Q: What does PBEsol ΔSCF on r2SCAN+rVV10 geometries give for a surface O atom (bonded to 3 Zr, and to Si of the adsorbate; 0.9 Å below the adsorbate-free surface's top heavy atom) beside the adsorbed product of the step O-H* + SiH2Cl2 → O-SiH2Cl* + HCl on hydroxylated monoclinic ZrO2(-111), with 4.5 bridging OH per nm² (coverage 0.75 per nm²) (remark: its lab check passed, but had no case like this; the product may have lower forms)?
A: The O 1s BE (vs. E_vac of the adsorbate-free surface, one-point calibration to experiment) is 535.42 eV and the EB(O 1s) − EB(substrate O 1s) is 0.59 eV.

Q: What does DFT (r2SCAN) give for Ru at the coincidence interface of Mo(110) with Ru(0001) (substituting for Mo 1.2 Å from the interface plane, one solute atom per 1.05 nm², matched at 15:16 surface cells, rotated by 24.7°, Ru strained by 3% and 0.9%) (remark: not checked against measurements; an idealized interface, with no sites tried inside the Ru)?
A: The segregation energy relative to a substitutional site in bulk Mo (negative = favorable segregation) is -0.31 eV.

Q: What does hybrid DFT (HSE06) give for a complex of manganese at the gallium position and scandium at the gallium position (Mn_Ga–Sc_Ga) in wurtzite GaN (charge +2, spin 1, about Cs symmetry, nucleus: Mn with 4 N at 1.78 to 1.81 Å, part of the defect and with the most spin) (remark: transition-metal guests' couplings missed their lab check; the orbital term is left out, and may be large)?
A: The ⁵⁵Mn isotropic hyperfine coupling constant is -72.7 MHz and the ⁵⁵Mn dipolar HFC constant (A∥ − A_iso)/2 is -6.06 MHz.

Q: What does r2SCAN + one-dimensional multiphonon theory with HSE06 coupling give for carbon at the aluminum position (C_Al) in wurtzite AlN (net spin 1 μB at charge -2 and 0 μB at charge -3, in a metastable form at charge -2) (remark: one charge is never the lowest (negative U); such values missed their lab check badly, and real capture can be far faster)?
A: The electron capture cross section by direct multiphonon emission at 300 K for the defect in charge state -2 is 8.3e-21 cm².

Q: What does optB88-vdW//rev-vdW-DF2 give for a SiH3SiH2 adsorbate on Si-terminated CoSi2(111) bearing 5.4 Co atoms nm⁻² (1.12 nm² cell) (remark: the same calculation in rev-vdW-DF2 missed its lab check on clean surfaces; a bond is so stretched that an adsorbate may be little more than its pieces)?
A: The change in E_ads with respect to the pristine surface (positive = less strongly bound) is -1.60 eV.

Q: What does DFT (r2SCAN) give for an O atom (bonded to 2 In and 1 Ga; 2.73 Å from the defect) at an O vacancy (charge +2; the missing O was bonded to 4 In; nearest metals In at 2.3 Å, In at 2.4 Å, In at 2.6 Å, In at 2.7 Å and Ga at 3.3 Å) in amorphous phase of In-Ga-Zn-O with 3:2:1 cation stoichiometry (remark: not checked against measurements; a learned potential made the glass; the structure isn't a minimum in HSE06; without the cell's charged background, about 0.2 eV higher per unit of positive charge; with the core hole its sign may differ)?
A: The initial-state O 1s core-level binding energy shift relative to the O average in the defect-free film is 0.34 eV and the initial-state oxygen 1s core-electron binding energy minus that of the same atom without the defect is 0.26 eV.

Q: What does DFT (r2SCAN) give for layered hexagonal phase of AlN containing lithium at 12.5% and phosphorus at 12.5% of the cation sites, constrained to stay flat (stress-free, one quasi-random Al36Li6P6N48 cell) (remark: not checked against measurements)?
A: The lattice parameter a is 3.290 Å and the lattice constant c is 4.110 Å.

Q: What does collision-limit rate theory on CCSD(T)//ωB97X-D3(BJ) give for the gas-phase reaction NiCl2 + CH3CH(CH3)OH → Ni(CH3CH(CH3)O)Cl + HCl (remark: the same calculation in ωB97M-V missed its lab check on rates; no saddle was found, and the real rate may be far lower; a large T1 diagnostic)?
A: The upper bound on log10(k∞/cm³ molecule⁻¹ s⁻¹) at 100 °C is -16.0, the upper bound on log10(k∞/cm³ molecule⁻¹ s⁻¹) at 200 °C is -14.6, the upper bound on log10(k∞/cm³ molecule⁻¹ s⁻¹) at 300 °C is -13.6 and the upper bound on log10(k∞/cm³ molecule⁻¹ s⁻¹) at 400 °C is -13.0.

Q: What does DD-r2SCAN give for a complex of sulfur at the arsenic position and an indium-site vacancy (S_As–V_In) in CuAu-type In0.5Ga0.5As (an ordered alloy, in its lowest form at each charge) (remark: not checked against measurements)?
A: The lowest principal value of the force dipole tensor at defect charge q = -1, Fermi level at the top of the valence band (positive when it dilates the crystal) is -18.6 eV, the intermediate principal value of the elastic dipole tensor (positive = expansive) for charge state -1, Fermi level at the VBM is -10.2 eV and the elastic dipole tensor, max. principal value (q = -1, EF at VBM, > 0 for expansion) is -5.1 eV.

Task: estimate the ωB97M(2) with measured sublimation enthalpies and rev-vdW-DF2's formation energy of the solid result for the reaction Ti(N(CH3)2)2Cl2(g) + 4 SiH4(g) → TiSi2(s) + 2 CH3NCH2(g) + 2 SiH3Cl(g) + 6 H2(g) (remark: the same calculation in ωB97M-V missed its lab check).
Answer: ΔH_298K for the reaction 1.94 eV

Task: estimate the r2SCAN with HSE06 band edges result for a boron interstitial (B_i) in zircon-type ZrSiO4 (remark: a lower state may be missing; a charge may not be stable; the host's gap may be too narrow).
Answer: (-2/-1) charge transition level above the VBM 5.39 eV, (-2/-1) charge transition level below the CBM 1.06 eV, (-3/-2) charge transition level above the VBM 5.56 eV and (-3/-2) charge transition level below the CBM 0.89 eV

Task: estimate the hybrid DFT (HSE06) result for a complex of a substitutional antimony impurity and a fluorine interstitial (Sb_Si–F_i) in diamond cubic Si (Fd-3m, #227) (net spin 0 μB at charge +2 and 1 μB at charge +1) (remark: one charge is never the lowest (negative U); the pair isn't bound at some charges; such values missed their lab check).
Answer: reorganization energy in charge state +2, from the optimized geometry of charge state +1 0.26 eV, SHR in charge state +2, from the geometry of charge state +1 9.0, energy of the effective phonon mode at charge +2, 1D configuration coordinate for the +2/+1 transition 29 meV, energy of the effective phonon mode at charge +1, 1D configuration coordinate for the +2/+1 transition 14 meV and 0 K emission peak width (FWHM) for capture of a VBM hole by the +1 charge state 0.22 eV

Q: What does harmonic transition-state theory on optB88-vdW//rev-vdW-DF2 give for the reaction Mo(CH3C(O)CC(CH3)O)(acac)* → Mo(acac)* + CH3C(O)CC(CH3)O* on Mo(110) precovered with 11.4 O per nm² (1.75 nm² cell, acac: acetylacetonate) (remark: the same calculation in rev-vdW-DF2 missed its lab check on clean surfaces' barriers; the layer rearranges into a higher form than its reference, and a lower one may exist; an adsorbed state may be short-lived; the layer has a lower arrangement that the search missed; the barrier may be too low, as DFT didn't follow the whole path)?
A: The log10(kf/s⁻¹) at 200 °C is -0.5, the log10(kf/s⁻¹) at 300 °C is 1.9 and the log10(kf/s⁻¹) at 400 °C is 3.6.

Task: estimate the r2SCAN on r2SCAN+rVV10 geometries result for intact adsorbed HBr on fluorinated monoclinic HfO2(001), with 7.6 bridging F per nm² (coverage 0.95 per nm²) (remark: one of several forms of this termination; the surface is metastable, as it has a lower form; at best metastable, as a reacted form is lower).
Answer: adsorption-induced vacuum level shift ΔE_vac (relative to the surface without adsorbate) -0.39 eV

Task: estimate the DFT (r2SCAN) result for a Ga atom (bonded to 4 O; 2.99 Å from the defect) at an O vacancy holding two H (charge +2; as one H on metal and a hydroxyl; the missing O was bonded to 2 In and 1 Ga; nearest metals Ga at 1.9 Å, In at 2.7 Å, Ga at 3.0 Å, Ga at 3.2 Å and In at 3.4 Å) in amorphous In-Ga-O with In:Ga = 1:2 (remark: such values missed their lab check; a learned potential made the glass).
Answer: gallium-71 quadrupolar coupling C_Q 23.6 MHz and asymmetry parameter of the nuclear quadrupole interaction 0.40

Task: estimate the ωB97M-V//ωB97X-D3(BJ) result for the gas-phase reaction Ru(dmpd)2 + SiH(NH2)3 → RuH(dmpd) + Si(NH2)3(CH(C(CH2)(CH3))2) (second reactant: a molecular model of a hydride on nitride; surface modeled: silicon nitride; dmpd: 2,4-dimethylpentadienyl) (remark: not checked against measurements).
Answer: enthalpy change from reactants to products at 298 K 235.2 kJ mol⁻¹, ΔG_rxn (100 °C, 1 bar) 215.0 kJ mol⁻¹, ΔG_rxn (200 °C, 1 bar) 210.3 kJ mol⁻¹, ΔG_rxn (300 °C, 1 bar) 205.7 kJ mol⁻¹ and ΔG_rxn (400 °C, 1 bar) 201.2 kJ mol⁻¹

Task: estimate the HISS result for O_i near the SiO2/Si(001) interface, biaxially compressed by 1.5% (0.1 Å into the Si from interface 1, bonded to 2 Si at charge 0, bonded to 2 Si at charge -2) (remark: one site in one model; one charge is only metastable; its rebonding leaves an atom further out short of a bond; the same calculation in HSE06 missed its lab check).
Answer: 0/-1 trap level above the silicon valence band edge 4.06 eV and -1/-2 trap level above the silicon valence band edge 1.32 eV

Task: estimate the DD-PBE0 on HSE06 geometries result for a complex of lithium at the zinc position and nitrogen at the oxygen position (Li_Zn–N_O) in wurtzite ZnO (P6_3mc, #186) (charge -1, spin 1/2, about C3v symmetry, nucleus: Zn with 1 N at 1.93 Å and 3 O at 1.98 to 2.02 Å, 1.93 Å from the atom with the most spin, mean of 3 alike) (remark: the isotropic part lacks core polarization).
Answer: ⁶⁷Zn Fermi contact parameter a -25.3 MHz and axial hyperfine parameter b(⁶⁷Zn) (where A∥ = a + 2b) -2.36 MHz

Q: What does RPBE//rev-vdW-DF2 give for Si2H6* → SiH3SiH2* + H* on the Ni-terminated δ-Ni2Si(100) surface (b < a < c setting) with 5.7 Cl/nm² preadsorbed (1.05 nm² cell) (remark: the layer rearranges into a higher form than its reference, and a lower one may exist; an adsorbate has partly split; the barrier may be too high, as the path starts above the reactants' lowest state; the saddle has no imaginary mode on a rigid slab)?
A: The reverse activation barrier from the separately adsorbed products is 0.78 eV.

Task: estimate the spin-polarized r2SCAN+rVV10 on geometries relaxed without spin result for a shorted capacitor of polar (Pca21) HfO2 (001) between Ti-ended TiN(111) electrodes (8 cation planes thick, rock-salt TiN strained to fit the film, abrupt single-domain model, polarization counted from cubic fluorite, with 1/2 O removed and 1/2 N added for each outermost cation at its top interface, polarized toward the top interface) (remark: not checked against measurements; includes any change in the interface's reconstruction).
Answer: energy change from the stoichiometric interface (relative to O2 and N2 at 0 K, uncorrected) 1.77 eV per O replaced

Q: What does hybrid DFT (HSE06) give for an unsaturated bond on a Ga atom bonded to three As atoms, close to the interface of HfO2 on GaAs(110) (1.0 Å into the GaAs from interface 1, the upper (110) face of GaAs against HfO2, total charge +1, reaction: Ga-H → bare Ga + H in a nearby bond) (remark: one path at one site in one model; the bonds that change differ from those named; not checked against measurements)?
A: The ETS relative to neutral passivated site + hole at GaAs VBM is 1.26 eV and the final-state energy relative to the neutral passivated site and a hole at the GaAs valence-band maximum is 0.98 eV.

Task: estimate the binary-encounter-Bethe (BEB) theory on G0W0 levels//ωB97X-D3(BJ) result for gaseous LaH(NEtMe)2 (name: bis(ethylmethylamido)hydridolanthanum) (remark: not checked against measurements).
Answer: electron-impact ionization rate constant (Maxwellian EEDF, Te = 2 eV) 1.9e-15 m³/s, electron-impact ionization rate constant (Maxwellian EEDF, Te = 3 eV) 1.1e-14 m³/s, electron-impact ionization rate constant (Maxwellian EEDF, Te = 5 eV) 5.5e-14 m³/s and electron-impact ionization rate constant (Maxwellian EEDF, Te = 10 eV) 2.4e-13 m³/s

Q: What does DD-PBE0 on r2SCAN geometries give for an extra Co atom in hydrogenated amorphous carbon (a-C:H) with 36% H (charge 0, mean over cells' lowest sites) (remark: not checked against measurements; the glass is a bond-switching model; charge or spin leaves the guest in some cells; the glass settled further in some cells)?
A: The incorporation energy relative to an isolated Co atom is -1.84 eV.

Q: What does harmonic transition-state theory on r2SCAN+rVV10//rev-vdW-DF2 give for the reaction Ir(C2H4)2(Cp)* → Ir(C2H4)2* + (Cp)* on Ir(111) precovered with 7.4 O per nm² (1.61 nm² cell) (remark: the same calculation in rev-vdW-DF2 missed its lab check on clean surfaces' barriers; the barrier may be far too high, as the path may not begin at the reactant's lowest pose; DFT didn't follow the whole path; may be too fast, as any rise to the separated fragments isn't counted)?
A: The log10(kf/s⁻¹) at 200 °C is -5.7, the log10(kf/s⁻¹) at 300 °C is -2.4 and the log10(kf/s⁻¹) at 400 °C is 0.0.

Q: What does r2SCAN-D4/SMD//B3LYP-D4 give for the aqueous cleavage of the Si-O bond of Si(OSiH3)2(O⁻)-OSiH3 (a cluster model of SiO2 in an alkali) by water (helped by H3PO4) (3 further explicit waters, etchant at 1 mol/L, associative path) (remark: this method missed its lab check; in ωB97M-V/SMD it lies below a neighboring minimum, so is no barrier from that side)?
A: The ΔG‡(TS1) vs. separated reactants (Si–O formation, 25 °C) is -5.4 kJ mol⁻¹ and the Gibbs free energy change at 25 °C from the isolated reactants to the third transition state (transfer of hydrogen) is -9.8 kJ mol⁻¹.

Q: What does harmonic transition-state theory on optB88-vdW//rev-vdW-DF2 give for the reaction MoCl4* + Si* → MoCl3* + SiCl* on Si-terminated Mo5Si3(110) (remark: the same calculation in rev-vdW-DF2 missed its lab check on barriers; a bond is so stretched that an adsorbate may be little more than its pieces; the barrier may be far too high, as the path may not begin at the reactant's lowest pose; the path may not begin at the reactant's pose)?
A: The 200 °C forward rate constant per site at unit coverages, log10(k/s⁻¹) is 6.8, the 300 °C forward rate constant per site at unit coverages, log10(k/s⁻¹) is 7.9 and the 400 °C forward rate constant per site at unit coverages, log10(k/s⁻¹) is 8.7.

Task: estimate the HSE06 on r2SCAN geometries result for an O atom (neighbours In at 2.10 Å (which has 5 O), In at 2.15 Å (3 O), In at 2.20 Å (6 O); 3.15 Å from the defect) at an O vacancy (charge 0; the missing O was bonded to 3 In; nearest metals In at 1.6 Å, In at 2.0 Å, In at 2.4 Å, Zn at 3.1 Å and In at 3.5 Å) in amorphous In-Zn-O with In:Zn = 2:1 (remark: such values missed their lab check; a learned potential made the glass).
Answer: ¹⁷O quadrupolar coupling constant C_Q 5.70 MHz and asymmetry parameter of the nuclear quadrupole interaction 0.56

Q: What does DFT-PBEsol give for the band of the O-H stretch of weakly hydrogen-bonded OH bonded to two Al and Mo (one mode per cell) at the reacting site before the step O-H* + (O)2MoF4* → (O)3MoF3* + HF (earlier: MoF6 binds at O-H and loses F as HF, then the grafted group loses F as HF to another O-H) on α-Al2O3(0001) (hydroxylated, bridging OH: 15.3 nm⁻²) (1.4 nm² cell)?
A: The ⟨d⟩ of the stretching bonds is 0.976 Å.

Q: What does DFT (r2SCAN) give for a complex of oxygen at the phosphorus position and a hydrogen interstitial (O_P–H_i) in 3C-GaP (charge 0, C3v symmetry, local vibrational mode: the highest of 4, mainly a stretch of Ga-H) (remark: the cell may be too small)?
A: The 1D anharmonic fundamental frequency along this mode is 2063 cm-1, the first-overtone band position including anharmonicity is 4051 cm-1, the anharmonic fundamental frequency with H replaced by D is 1483 cm-1, the anharmonic H/D frequency ratio is 1.392 and the percentage change in wavenumber from harmonic to anharmonic is -3.2 %.

Task: estimate the PBEsol (partly with r2SCAN force constants) + T-matrix and Boltzmann transport result for V_Se in cubic ZnSe (charge +2, no free-carrier scattering, 1e20 defects/cm³) (remark: the same calculation in r2SCAN missed its lab check on dopants that give free carriers; the defect's scattering is probably a little low; a lower structure may have been missed; this charge state may not be the stable one).
Answer: mean defect scattering rate of 0.5 THz phonons 0.50 ns⁻¹, mean defect scattering rate of 1 THz phonons 13 ns⁻¹, mean defect scattering rate of 1.5 THz phonons 96 ns⁻¹, mean defect scattering rate of 2 THz phonons 92 ns⁻¹ and mean defect scattering rate of 3 THz phonons 90 ns⁻¹

Q: What does HSE06-D3(BJ)//r2SCAN+rVV10 with a CCSD(T) cluster correction give for the etch step (*N)2(*NH)Si(OH) + H2O(g) + H2O(g) → (*N)(*NH)Si(OH)2 + *NH + H2O(g) (H2O breaking the Si-N back bond (to *N), with a second H2O as the proton's relay) on β-Si3N4(0001) with a mixed termination of 6.0 OH nm⁻² and 6.0 NH nm⁻² (1.50 nm² cell) (remark: r2SCAN+rVV10 missed its lab check on barriers; the surface is metastable, as it has a lower form)?
A: The activation energy from the adsorbed state is 2.33 eV, the energy of the transition state with respect to the infinitely separated reactants is 1.26 eV and the reverse activation barrier measured from an intermediate state is 1.20 eV.

Task: estimate the HSE06-D3(BJ)//r2SCAN+rVV10 result for the reaction O-H* + Ta(NMe2)5 → O-Ta(NMe2)4* + HNMe2 (first ligand exchange) on a-InGaZnO4 with 6.9 OH/nm² (1.16 nm² cell) (remark: r2SCAN+rVV10 missed its lab check on barriers; a barrierless path may exist; one patch of a glass that a learned potential made; other bonds change too; the saddle may be that of another motion).
Answer: Ea,overall incl. desorption (largest energy increase from any state to a later one) 0.50 eV